Calculated properties

rutile TaO2 [P42/mnm] (+1.5% uniaxial strain along [100]) was studied in PET-MAD-S 1.6 (machine-learned potential), where its total energy per atom referenced to zero strain equals 1.303 meV per atom and its stress along the uniaxial loading direction (positive for tension) equals 2.354 GPa.
orthorhombic Ge₂N₂O [No. 36] (under uniaxial strain of -0.75% in the [100] direction) was studied in PET-MAD-S 1.6 (machine-learned potential), where its total energy per atom referenced to zero strain equals 0.398 meV per atom and its stress along the uniaxial loading direction (positive for tension) equals -1.235 GPa.
Within SG4, rhombohedral Hg₃Zn₄Se₃Te₄ [No. 160] ((0001) in-plane biaxial strain of +2%) is found to have a total energy per atom referenced to zero strain of 5.305 meV per atom and a mean in-plane stress σ_∥ (positive = tensile) of 1.524 GPa.
NaLaNiCuAs2 [P-6m2] (+1.6% biaxial strain in the (0001) plane) was studied in PET-OMat-S (machine-learned potential), where its total energy per atom referenced to zero strain equals 5.473 meV per atom and its mean in-plane stress σ_∥ (positive = tensile) equals 2.579 GPa.
tetragonal Pt₅Rh [No. 123] ((001) in-plane biaxial strain of +3%) was studied in PET-OMat-S (machine-learned potential), where its total energy per atom referenced to zero strain equals 14.41 meV per atom and its mean in-plane stress σ_∥ (positive = tensile) equals 4.542 GPa.
orthorhombic Y₂LaO₄ [No. 63] ((001) in-plane biaxial strain of -0.75%) was studied in DFT-PBEsol, where its total energy per atom referenced to zero strain equals 1.452 meV per atom and its mean in-plane stress σ_∥ (positive = tensile) equals -2.107 GPa.
Within r²SCAN+D3(BJ), orthorhombic phosphorus trifluoride [No. 40] (+1.5% biaxial strain parallel to (100), zero out-of-plane strain) is found to have a total energy per atom referenced to zero strain of -0.625 meV per atom and a mean in-plane stress σ_∥ (positive = tensile) of 0.323 GPa.
Y2Pt2In [P4/mbm] (+3% biaxial strain in the (001) plane, other dimensions held) was studied in r²SCAN+SOC, where its total energy per atom referenced to zero strain equals 27.29 meV per atom and its mean in-plane stress σ_∥ (positive = tensile) equals 6.233 GPa.
Within EAM (force field), tetragonal Cu₂Pd₃W [No. 123] ((001) in-plane biaxial strain of +1%) is found to have a total energy per atom referenced to zero strain of 0.860 meV per atom and a mean in-plane stress σ_∥ (positive = tensile) of 0.897 GPa.
rhombohedral B₅PAs₃Sb [No. 160] ((101̄0) in-plane biaxial strain of +3%) was studied in GFN1-xTB (tight binding), where its total energy per atom referenced to zero strain equals 25.36 meV per atom and its mean in-plane stress σ_∥ (positive = tensile) equals 9.490 GPa.
NbRu2Al [P4/mmm] (-1% biaxial strain in the (100) plane) was studied in MACE-MPA-0 (machine-learned potential), where its total energy per atom referenced to zero strain equals 4.383 meV per atom and its mean in-plane stress σ_∥ (positive = tensile) equals -4.712 GPa.
C14H14N4O6 [P-1] (+1.5% uniaxial strain along [100]) was studied in r²SCAN+D3(BJ), where its total energy per atom referenced to zero strain equals 0.076 meV per atom and its stress along the uniaxial loading direction (positive for tension) equals 0.169 GPa.
cubic ZrTlAg₃S₄ [No. 215] ((001) in-plane biaxial strain of -1%) was studied in SevenNet-l3i5 (machine-learned potential), where its total energy per atom referenced to zero strain equals 0.734 meV per atom and its mean in-plane stress σ_∥ (positive = tensile) equals -0.412 GPa.
orthorhombic Pd₂SrAsP₃ [No. 44] ((010) in-plane biaxial strain of -1.6%) was studied in DFT-HSE06, where its total energy per atom referenced to zero strain equals 6.958 meV per atom and its mean in-plane stress σ_∥ (positive = tensile) equals -3.566 GPa.
tetragonal MnMg₇O₈ [No. 123] (under uniaxial strain of -1% in the [110] direction) was studied in MACE-MPA-0+D3(BJ) (machine-learned potential), where its total energy per atom referenced to zero strain equals 0.805 meV per atom and its stress along the uniaxial loading direction (positive for tension) equals -2.697 GPa.
Within PET-OMAD-S (machine-learned potential), Pb2SnNb3O9 [Cmmm] (+3.38% shear strain between [100] and [001]) is found to have a total energy per atom referenced to zero strain of 1.374 meV per atom and a shear stress of 1.012 GPa.
Within SevenNet-l3i5 (machine-learned potential), Rh8Cu [I4/mmm] (+3% shear strain between [001] and [100]) is found to have a total energy per atom referenced to zero strain of 5.580 meV per atom and a shear stress of 4.249 GPa.
orthorhombic Sc₃Ga₂InN₆ [No. 38] (+2% biaxial strain parallel to (001), zero out-of-plane strain) was studied in DFT-PBEsol, where its total energy per atom referenced to zero strain equals 10.31 meV per atom and its mean in-plane stress σ_∥ (positive = tensile) equals 6.456 GPa.
nickel orthosilicate spinel (under uniaxial strain of -1% in the [111] direction) was studied in PET-OMat-S (machine-learned potential), where its total energy per atom referenced to zero strain equals 0.803 meV per atom and its stress along the uniaxial loading direction (positive for tension) equals -2.659 GPa.
Within r²SCAN+D3(BJ), ZrTeS2 [Pm] (+2% biaxial strain in the (001) plane) is found to have a total energy per atom referenced to zero strain of 5.610 meV per atom and a mean in-plane stress σ_∥ (positive = tensile) of 1.823 GPa.
orthorhombic ordered Ga₀.₅Al₀.₅P₀.₅As₀.₅ [No. 25] ((100) in-plane biaxial strain of +1.5%) was studied in SevenNet-l3i5+D3(BJ) (machine-learned potential), where its total energy per atom referenced to zero strain equals 4.283 meV per atom and its mean in-plane stress σ_∥ (positive = tensile) equals 2.122 GPa.
Within optB88-vdW, Cr2S3Se [P3m1] (+1% biaxial strain in the (0001) plane, other dimensions held) is found to have a total energy per atom referenced to zero strain of 2.641 meV per atom and a mean in-plane stress σ_∥ (positive = tensile) of 2.388 GPa.
Within PET-MAD-S 1.6 (machine-learned potential), hexagonal C40 titanium disilicide ((101̄0) in-plane biaxial strain of +1%) is found to have a total energy per atom referenced to zero strain of 2.798 meV per atom and a mean in-plane stress σ_∥ (positive = tensile) of 3.193 GPa.
cubic cobalt [No. 213] ((001) in-plane biaxial strain of -3.6%) was studied in EAM (force field), where its total energy per atom referenced to zero strain equals 21.77 meV per atom and its mean in-plane stress σ_∥ (positive = tensile) equals -8.460 GPa.
In2ZrSe3 [P21/m] (-1.2% biaxial strain in the (010) plane) was studied in r²SCAN+rVV10, where its total energy per atom referenced to zero strain equals 1.572 meV per atom and its mean in-plane stress σ_∥ (positive = tensile) equals -0.750 GPa.
high-temperature WLa₂O₆ ((001) in-plane biaxial strain of -1.5%) was studied in MACE-MPA-0 (machine-learned potential), where its total energy per atom referenced to zero strain equals 4.431 meV per atom and its mean in-plane stress σ_∥ (positive = tensile) equals -3.081 GPa.
Within PET-OMAD-S+D3(BJ) (machine-learned potential), monoclinic TiSeS₄ [No. 10] ((100) in-plane biaxial strain of -3.6%) is found to have a total energy per atom referenced to zero strain of 25.31 meV per atom and a mean in-plane stress σ_∥ (positive = tensile) of -6.529 GPa.
tetragonal MoTa₇ [No. 139] (+1.5% biaxial strain parallel to (001), zero out-of-plane strain) was studied in EAM (force field), where its total energy per atom referenced to zero strain equals 10.36 meV per atom and its mean in-plane stress σ_∥ (positive = tensile) equals 6.101 GPa.
Within DFT-HSE06, tetragonal Ga₅InAg [No. 123] (+2.4% biaxial strain parallel to (110), zero out-of-plane strain) (remark: doubtful) is found to have a total energy per atom referenced to zero strain of 6.150 meV per atom.
γ-TiCu [P4/nmm] (+1.5% shear strain between [110] and [001]) was studied in EAM (force field), where its total energy per atom referenced to zero strain equals 0.736 meV per atom and its shear stress equals 1.097 GPa.
Within DFT-PBEsol, orthorhombic Ge₃O₄ [No. 55] (strained +2.25% in shear between [100] and [010]) is found to have a total energy per atom referenced to zero strain of 1.085 meV per atom and a shear stress of 1.208 GPa.
hexagonal AlZnLa [No. 186] (strained +1.12% in shear between [112̄0] and [11̄00]) was studied in DFT-r2SCAN, where its total energy per atom referenced to zero strain equals 0.428 meV per atom and its shear stress equals 0.484 GPa.